compound & space group & system & theory & vacuum work function [eV] \\
\hline
CoTa & #63 & (010) surface plane, 12.4 Å slab & AM05 & 3.51 \\
Ti2InN & R-3m & (11-20) surface, 4.6 Å film & DFT (r2SCAN) & 3.77 \\
Sc2Ni6B & Fm-3m & (111) surface, 13.0 Å film & DFT-LDA & 4.59 \\
NbSnTi$_2$ & #40 & (110) surface plane, 8.5 Å slab & DFT (PBEsol) & 3.92 \\